First-principles data

Pb3SnTe4 (Cmmm), neutral Pb vacancy (site 2 of 2), 32-atom cell, from the pure elements | DFT (PBEsol) | defect formation enthalpy ΔHf: 1.58 eV
La₄AlSn₃ (Pmm2), neutral point defect V_La (next to 7 Sn), supercell size: 32 atoms, reference: pure elements | DFT-LDA (remark: doubtful: it includes the strain energy of another functional's geometry) | defect formation enthalpy ΔHf: 3.05 eV
pseudo-hollandite TlCr₅Se₈, neutral point defect V_Se (site 4 of 4), supercell size: 28 atoms, reference: pure elements | r2SCAN+rVV10 (remark: doubtful: it includes the strain energy of another functional's geometry) | defect formation enthalpy ΔHf: 2.57 eV
Rh₂Pt₃ (I4/mmm), neutral point defect V_Rh, Rh-rich environment, 45 atoms per supercell | PET-OMat-S (machine-learned potential) | defect formation enthalpy ΔHf: 0.95 eV
Sr₃NbFe₂O₉ (P-3m1), neutral point defect Nb_Sr (site 2 of 2), supercell size: 45 atoms, reference: pure elements | r2SCAN meta-GGA (remark: doubtful) | defect formation enthalpy ΔHf: 1.15 eV
Ru₂RhAl₃ (P-3m1), neutral point defect V_Ru, supercell size: 36 atoms, reference: pure elements | MACE-MPA-0 (machine-learned potential) | defect formation enthalpy ΔHf: 1.48 eV
Cu₂ZnGeS₂Te₂ (Fmm2), neutral point defect V_Ge, supercell size: 32 atoms, reference: pure elements | r2SCAN meta-GGA | defect formation enthalpy ΔHf: 1.40 eV
Ga₄PAs₃ (P-4m2), neutral point defect V_P, supercell size: 32 atoms, reference: pure elements | DFT-LDA (remark: doubtful: it includes the strain energy of another functional's geometry) | defect formation enthalpy ΔHf: 3.34 eV
Bi₂Sb₄Se₄Te₅ (P1), neutral point defect V_Te (site 2 of 5), supercell size: 30 atoms, reference: pure elements | N12 (remark: doubtful: it includes the strain energy of another functional's geometry) | defect formation enthalpy ΔHf: 1.38 eV
FeCo3 (R-3m), neutral Co vacancy (next to 9 Co and 3 Fe), 36-atom cell, Fe-rich | r2SCAN meta-GGA | defect formation enthalpy ΔHf: 1.87 eV
Sb₄O₅Br₂ (P2₁/c), neutral point defect Hᵢ, supercell size: 44 atoms, reference: pure elements | r2SCAN+D3(BJ) (remark: doubtful: it includes the strain energy of another functional's geometry) | defect formation enthalpy ΔHf: 1.59 eV
AuCuIn₂Sn₄ (P3m1), neutral point defect In_Sn (next to 3 Cu), supercell size: 32 atoms, reference: pure elements | PET-MAD-S 1.6 (machine-learned potential) | defect formation enthalpy ΔHf: -0.19 eV